DFT results

formula  case  theory  remark  result
amorphous Ga2O3  Ga atom (bonded to 5 O; 3.97 Å from the defect) at an O vacancy (charge +2; the missing O was bonded to 3 Ga; nearest metals Ga at 2.1 Å, Ga at 2.1 Å, Ga at 2.3 Å, Ga at 2.7 Å and Ga at 3.1 Å)  r²SCAN  such values missed their lab check; a learned potential made the glass  ⁷¹Ga C_Q 27.7 MHz; asymmetry parameter η of the electric field gradient tensor 0.15
amorphous 2:2:1 indium-gallium-zinc oxide  Ga atom (bonded to 4 O; to 5 O without the defect; 3.79 Å from the defect) at interstitial H (charge -1; as H on metal; nearest metals Ga at 1.8 Å, In at 1.9 Å, Ga at 2.8 Å, In at 3.1 Å and In at 3.3 Å)  HSE06 on r2SCAN geometries  such values missed their lab check; a learned potential made the glass; usually not the lowest form at this charge  ⁷¹Ga C_Q 20.9 MHz
melt-quenched amorphous InGaZnO4 (quench rate 270 K/ps)  Ga atom (bonded to 4 O; 3.55 Å from the defect) at an O vacancy (charge 0; the missing O was bonded to 2 In and 2 Zn; nearest metals Zn at 1.5 Å, Zn at 1.9 Å, In at 1.9 Å, In at 2.4 Å and Ga at 3.5 Å)  HSE06 on r2SCAN geometries  such values missed their lab check; a learned potential made the glass  ⁷¹Ga C_Q 9.2 MHz
amorphous 2:1:1 indium-gallium-zinc oxide  Ga atom (bonded to 5 O at 1.85 to 2.32 Å), defect-free, quenched sample 1  r²SCAN  such values missed their lab check; a learned potential made the glass  ⁷¹Ga C_Q -18.2 MHz; asymmetry parameter η of the electric field gradient tensor 0.83
amorphous In-Ga-Zn oxide (In:Ga:Zn = 1:1:2)  Ga atom (bonded to 4 O; 3.16 Å from the defect) at an O vacancy (charge +2; the missing O was bonded to 2 Ga and 1 Zn; nearest metals Ga at 2.1 Å, Zn at 2.4 Å, Zn at 3.1 Å, Ga at 3.2 Å and Zn at 3.5 Å)  HSE06 on r2SCAN geometries  such values missed their lab check; a learned potential made the glass; the sign means little, as η is near 1  ⁷¹Ga C_Q 20.3 MHz
amorphous In-Ga-Zn oxide (In:Ga:Zn = 3:1:1)  Ga atom (bonded to 4 O; 3.59 Å from the defect) at an O vacancy holding one H (charge +1; as H on metal; the missing O was bonded to 3 In; nearest metals In at 2.0 Å, In at 2.1 Å, In at 2.2 Å, In at 3.2 Å and Ga at 3.6 Å)  LAK on r2SCAN geometries  such values missed their lab check; a learned potential made the glass  ⁷¹Ga C_Q -18.3 MHz
amorphous 3:2:1 indium-gallium-zinc oxide  Ga atom (bonded to 4 O at 1.82 to 2.01 Å), defect-free, quenched sample 1  HSE06 on r2SCAN geometries  such values missed their lab check; a learned potential made the glass; the sign means little, as η is near 1  ⁷¹Ga C_Q 24.0 MHz
amorphous 1:3:2 indium-gallium-zinc oxide  Ga atom (bonded to 5 O; 2.86 Å from the defect) at interstitial H (charge -1; as H on metal; nearest metals Zn at 1.6 Å, Ga at 2.2 Å, Zn at 2.7 Å, Ga at 2.9 Å and In at 3.0 Å)  LAK on r2SCAN geometries  such values missed their lab check; a learned potential made the glass; usually not the lowest form at this charge  ⁷¹Ga C_Q -12.0 MHz
amorphous In-Ga-Zn oxide (In:Ga:Zn = 4:2:3)  Ga atom (bonded to 4 O at 1.85 to 1.87 Å), defect-free, quenched sample 4  LAK on r2SCAN geometries  such values missed their lab check; a learned potential made the glass  ⁷¹Ga C_Q 39.7 MHz
amorphous indium gallium oxide with an atomic In:Ga ratio of 1:5  Ga atom (bonded to 5 O; 2.54 Å from the defect) at interstitial H (charge +1; as a hydroxyl; nearest metals Ga at 2.5 Å, Ga at 2.5 Å, Ga at 2.7 Å, Ga at 2.8 Å and Ga at 3.1 Å)  LAK on r2SCAN geometries  such values missed their lab check; a learned potential made the glass  ⁷¹Ga C_Q 10.5 MHz
amorphous Ga-Zn oxide (Ga:Zn = 2:1)  Ga atom (bonded to 4 O; 2.36 Å from the defect) at an O vacancy holding one H (charge -1; as H on metal; the missing O was bonded to 3 Ga; nearest metals Ga at 1.8 Å, Ga at 2.4 Å, Ga at 2.5 Å, Ga at 2.6 Å and Zn at 3.0 Å)  r²SCAN  such values missed their lab check; a learned potential made the glass; metals trap two of the electrons, and in HSE06 such forms are almost never as stable as charge +1  ⁷¹Ga C_Q 27.3 MHz; asymmetry parameter η of the electric field gradient tensor 0.20
amorphous 1:4:1 indium-gallium-zinc oxide  Ga atom (bonded to 4 O; 3.82 Å from the defect) at interstitial H (charge +1; as a hydroxyl; nearest metals Ga at 2.3 Å, Zn at 2.5 Å, Ga at 2.5 Å, Ga at 2.5 Å and Zn at 2.8 Å)  HSE06 on r2SCAN geometries  such values missed their lab check; a learned potential made the glass  ⁷¹Ga C_Q 14.0 MHz